Within WC, a two-dimensional structure of CdPSSe2 is found to have an ionization energy of 5.75 eV.
Within optB88-vdW, an Au substitutional on Ir (site 3 of 3) in B4Ca2Ir5 (Fmmm) (1 in 15) (remark: doubtful: it includes the strain energy of another functional's geometry) is found to have an energy of substitution of 1.59 eV.
Within r²SCAN+D3(BJ)-ATM, a neutral Te vacancy defect (site 4 of 7) in ordered ZnS0.125Te0.875 (R3m) (48-atom cell) (remark: doubtful: the cells may differ in a second way, such as a distortion that only some of them made, so their differences needn't come from the stated change) is found to have a calculated largest energy gap near the Fermi level of 0.969 eV and a calculated HOMO-LUMO gap of 0.969 eV.
Within HSE12, Ba2MnO6Po (Fm-3m) (remark: not the ground state) is found to have a reciprocal of the direction-averaged inverse hole effective mass of 0.130 m_0 and a highest spin magnetic moment among all atomic sites of 2.929 Bohr magnetons.
A Pb substitutional on Bi in BiCs2LaSe4 (P2/m) (1 in 4) was studied in r2SCAN meta-GGA, where its length of lattice vector a equals 7.642 Å, its b-axis lattice constant equals 4.431 Å, its length of lattice vector c equals 8.769 Å, its ⟨dNN⟩ (dopant site, 6-fold coordination) equals 3.041 Å and its ΔV_atom/V_atom equals 0.262 %.
Al6CoFeRu4 (Amm2) was studied in PET-OMat-S (machine-learned potential) (remark: not the ground state), where its Hill-averaged shear modulus GH equals 85.71 GPa, its VRH-averaged elastic modulus E equals 222.2 GPa, its highest zone-center phonon frequency of the computed cell equals 353.0 cm^-1, its formation energy referenced to the Cmmm phases of Fe5CoAl6 and Ru5CoAl6 equals -12.03 meV atom⁻¹, its Poisson's ratio from the Hill-averaged bulk and shear moduli equals 0.296 and its polycrystalline longitudinal elastic wave velocity vl equals 6.422 km s⁻¹.
Within DFT (PBEsol), Y2FeAl5Ga (I4mm) is found to have an E_form of -0.46 eV atom⁻¹.
Within r2SCAN meta-GGA, the Ge3Ni2Sc (001) surface (I4/mmm) (11.9 Å film) is found to have a density of electronic states g(E) within roughly 0.2 eV on either side of the Fermi level of 0.677 states/eV per atom.
AlMoO8Sr4 (Cmmm) was studied in MGGAC, where its density of electronic states g(E) within roughly 0.4 eV on either side of the Fermi level equals 0.110 states/eV per atom and its spin polarization P close to the Fermi level equals 97.33 %.
Within revM11, a Hf substitutional on Ta in O4TaV (I4_1md) (1 in 6) is found to have a net μ_spin per cell of 11 Bohr magnetons and a highest spin magnetic moment among all atomic sites of 1.888 Bohr magnetons.
Within r2SCAN meta-GGA, the ClO3PbV (001) surface (Pnma) (10.7 Å film) is found to have a ⟨dNN⟩ of 2.038 Å, a distance between the top and bottom atomic planes of the slab of 10.53 Å and a shortest interatomic distance d_min of 1.588 Å.
the Cr2GaSe8V2 (110) surface (Imm2) (5.0 Å film) was studied in r²SCAN+rVV10 (remark: doubtful: it includes the strain energy of another functional's geometry), where its specific surface energy equals 0.46 J/m2.
Within r²SCAN+rVV10+SOC, a Ti substitutional on Ta in AlB8Nb2Ta (P6/mmm) (1 in 4) is found to have an energy of substitution of -1.56 eV.
Within MS1, a neutral Ag vacancy defect in AgO6V2 (P-1) (36-atom cell) is found to have a net μ_spin per cell of 1 Bohr magnetons and a highest spin magnetic moment among all atomic sites of 0.234 Bohr magnetons.
N2Ti2WZr (Amm2) was studied in r2SCAN meta-GGA, where its calculated energy gap equals 0.00 eV.
A neutral Ta antisite on the Zr site in S2TaTe2Zr (P3m1) (24-atom cell) was studied in HSE06+D3(BJ), where its density of electronic states g(E) within roughly 0.4 eV on either side of the Fermi level equals 0.439 states/eV per atom.